Computed values

We ran DFT (r2SCAN) on Ta2P [Pnnm] and found that its computed SOC-corrected band gap is 0.00 eV.

When Sc3Ni2Ru [P4/mmm] is calculated with DFT (r2SCAN), the 3d orbital population per Sc atom (occupied states) is 1.9, the occupied Sc 3d band center relative to the Fermi level is -2.19 eV, the 3d orbital population per Ni atom (occupied states) is 8.9, the occupied Ni 3d band center relative to the Fermi level is -2.10 eV, the 4d orbital population per Ru atom (occupied states) is 7.6 and the occupied Ru 4d band center relative to the Fermi level is -2.14 eV.

We ran r²SCAN+rVV10 on triclinic C8H9NO5S [P-1] and found that its C45 is -2.2 GPa, its C46 is -0.6 GPa and its C56 is 0.9 GPa.

We ran DFT (r2SCAN) on monoclinic K2Ca2NpO6 [C2/m] and found that its volume per atom is 17 Å^3/atom.

We ran DFT (r2SCAN) on tetragonal Ag4SbSe [P4/mmm] and found that its volume per atom is 22 Å^3/atom.

When monoclinic BaV(AsO4)2 [C2/m] is calculated with r²SCAN+U, the B/G ratio is 1.44, the longitudinal wave velocity is 5.03 km s⁻¹, the v_t is 3.02 km s⁻¹, the Debye sound velocity v_D is 3.34 km s⁻¹, the θ_Debye is 409 K and the lower limit of lattice thermal conductivity is 1.0 W/m·K.

When tetragonal ZrVAl6 [P4/mmm] is calculated with DFT (r2SCAN), the reflectance at a wavelength of 450 nm is 55 %, the reflectance at a wavelength of 550 nm is 55 %, the reflectance at a wavelength of 633 nm is 50 % and the reflectance at a wavelength of 650 nm is 49 %.

We ran hybrid DFT (HSE06) on rhombohedral Li2DyNpO6 [R-3] (remark: 4f levels left out) and found that its computed electronic band gap is 3.1 eV.

We ran hybrid DFT (HSE06) on AcNiTcO6 [P312] and found that its max abs(m) in Ni atomic spheres is 1.68 μ_B.

When cubic Fe2BeP [Fm-3m] is calculated with DFT (r2SCAN), the volume per atom is 9 Å^3/atom.

We ran DFT (r2SCAN) on hexagonal Ba2IrGa3 [P6_3/mmc] and found that its L* (CIELAB colour) is 72, its redness (a*) is 5, its b* is 1 and its chroma (C*_ab) is 5.

We ran r²SCAN+U on monoclinic Tl2HgNpBr8 [P2/m] and found that its 6s orbital population per Tl atom (occupied states) is 2.0, its VBM-referenced center of mass of the occupied Tl 6s partial DOS is -3.45 eV, its 6p orbital population per Tl atom (occupied states) is 0.7, its 5d orbital population per Hg atom (occupied states) is 9.9, its VBM-referenced center of mass of the occupied Hg 5d partial DOS is -5.90 eV and its 6d orbital population per Np atom (occupied states) is 2.2.

When tetragonal Mg2MoRh5B2 [P4/mbm] is calculated with DFT (r2SCAN), the bare Drude plasma energy is 3.63 eV, the smallest principal value of unscreened ħω_p is 2.73 eV, the lowest bulk plasmon energy is 16.66 eV, the α_s (opaque sample) is 44 %, the visible light transmission (VLT) through a 10 nm film is 20 % and the bandwidth of hyperbolic dispersion is 0.00 eV.

We ran r²SCAN+rVV10 on monoclinic Sn4GeS6 [Cc] and found that its electron effective mass along [100] is 0.52 m0, its m_e* along b is 1.2 m0 and its m_e* (⊥ ab) is 1.6 m0.

We ran DFT (r2SCAN) on Hf5ZrCo6 [Immm] and found that its net magnetic moment μ is 0.5 Bohr magnetons per atom.

We ran DFT (r2SCAN) on rhombohedral Sr3Y3ScS8 [R-3m] and found that its bulk modulus is 66 GPa.

When trigonal CeYO2S [P3m1] is calculated with DFT (r2SCAN), the average QTAIM charge of Ce is 2.02 e, the average QTAIM charge of Y is 2.17 e, the average QTAIM charge of O is -1.40 e and the average QTAIM charge of S is -1.39 e.

We ran hybrid DFT (HSE06) on monoclinic ZnB2S4O16 [P2_1/c] and found that its computed smallest valence-to-conduction band separation at the same k-point is 7.51 eV and its computed SOC-corrected band gap is 7.51 eV.

When trigonal ZrPd3Zn2 [P-3m1] is calculated with DFT (r2SCAN), the plasma frequency ω_p is 4.10 eV, the Fermi-surface rms average of v_F is 4.31 ×10⁵ m/s, the ρ_0 × λ is 13.6 ×10⁻¹⁶ Ω m², the ħω_p,min is 3.11 eV, the maximum Drude plasma frequency is 4.52 eV and the resistivity–mean free path product along the best axis is 11.5 ×10⁻¹⁶ Ω m².

When CuZnGa3 [C2/m] is calculated with DFT (r2SCAN), the magnitude of e²qQ/h at the Zn site is 12.4 MHz and the highest ν_NQR(Zn) is 3.41 MHz.

We ran r²SCAN+rVV10 on tetragonal KInI2 [P4/mmm] and found that its CBM effective mass is 0.30 m0.

We ran DFT (r2SCAN) on triclinic Na4TcO5 [P-1] and found that its electron effective mass in a direction tilted 16 degrees from the a axis is 5.5 m0 and its electron effective mass at 5° from the b axis is 33 m0.

When the Mössbauer hyperfine parameters of 119Sn in tetragonal Ag4Au4Sn [I4/mmm] is calculated with DFT (r2SCAN), the Sn IS vs. CaSnO3 or SnO2 is 2.03 mm/s and the QS(Sn) is 0.09 mm/s.

We ran r²SCAN+U on MnGa2O4 [C2/m] and found that its CBM effective mass is 0.31 m0.

We ran r²SCAN+rVV10 shifted to the HSE06 gap on orthorhombic Ba2MnS3 [Pnma] and found that its RI (long-wavelength limit) is 2.23, its high-frequency dielectric constant ε_∞ is 4.99, its n(589 nm) is 2.34, its long-wavelength Δn is 0.039, its birefringence Δn at 589 nm is 0.054 and its Abbe coefficient is 14.

We ran DFT (r2SCAN) on trigonal SrTiTeO6 [P312] and found that its m*_DOS (electrons) is 1.1 m0, its N_c at 300 K is 2.9e+19 per cm³, its energy of the next conduction band above the lowest one is 1.10 eV, its hole effective mass m_h* is 6.7 m0, its hole DOS effective mass is 14 m0 and its N_V (300 K) is 1.3e+21 per cm³.

When La6Pd2C [P21/c] is calculated with DFT (r2SCAN), the resistivity–mean free path product along the worst axis is 40.4 ×10⁻¹⁶ Ω m².

When orthorhombic CaMgRh [Imma] is calculated with DFT (r2SCAN), the reflectance at a wavelength of 450 nm is 50 %, the reflectance at a wavelength of 550 nm is 52 %, the reflectance at a wavelength of 633 nm is 54 % and the reflectance at a wavelength of 650 nm is 54 %.

When tetragonal SrCu4Ag8 [I4/mmm] is calculated with DFT (r2SCAN), the reflectance at a wavelength of 450 nm is 56 %, the reflectance at a wavelength of 550 nm is 73 %, the reflectance at a wavelength of 633 nm is 83 % and the reflectance at a wavelength of 650 nm is 84 %.

We ran DFT (r2SCAN) on La11Ag9Au4 [Cmmm] and found that its N(E_F) is 0.78 per eV per atom.

We ran DFT (r2SCAN) on triclinic Zn2Ga4Al5 [P-1] and found that its bandwidth of hyperbolic dispersion is 0.00 eV and its average interband ε₂ between 800 and 2500 nm is 117.

We ran r²SCAN+rVV10 on orthorhombic KSnAsS5 [Pbam] and found that its enthalpy of formation is -0.6 eV atom⁻¹.